DFT results

GGA-PBEsol gives Rh₈In (space group I4/mmm) a mean atomic volume of 14.1 Å³ per atom.